DFT results

RbIn5S8 in C2/m, I substituting for S (site 4 of 4), 1 in 16 by DFT-LDA (remark: doubtful: it includes the strain energy of another functional's geometry) → ΔE_sub 0.67 eV